Simulation summary

Compound; Symmetry; Functional; Result
Rb₃Sc₂USe₆; C2/m, No. 12; r2SCAN+rVV10; net magnetization 0.10 T
TiIr₃Ga₂; Cmmm, No. 65; r2SCAN meta-GGA; "net magnetization 0.13 T; DOS spin polarization at E_F 24 %"
K3NpCl7; Cm; r2SCAN+rVV10; net magnetization 0.10 T
FeCo₁₀B₃; Fm3̄m, No. 225; r2SCAN meta-GGA; "net magnetization 1.47 T; DOS spin polarization at E_F -68 %"
BaCuPuO₅; C2/c, No. 15; r2SCAN meta-GGA; "net magnetization 0.093 T; DOS spin polarization at E_F 100 %"
MgCrVO₄; Imma, No. 74; r2SCAN+U; net magnetization 0.16 T
RbBaCrS4; P21/m; r2SCAN+rVV10; "net magnetization 0.061 T; DOS spin polarization at E_F 100 %"
Na₂AgCrBr₆; R3, No. 146; r2SCAN+U+rVV10; net magnetization 0.13 T
La₂NiRh₃Ga₄; P4̄m2, No. 115; r2SCAN meta-GGA; "net magnetization 0.015 T; DOS spin polarization at E_F 14 %"
Rb₂KMgF₆; I4/m, No. 87; r2SCAN meta-GGA; "net magnetization 0.066 T; DOS spin polarization at E_F -100 %"
K₄Pu₃ZrTe₈; R3̄m, No. 166; r2SCAN+rVV10; "net magnetization 0.33 T; DOS spin polarization at E_F 100 %"
Ni3Ir7; C2/m; r2SCAN meta-GGA; "net magnetization 0.43 T; DOS spin polarization at E_F -10 %"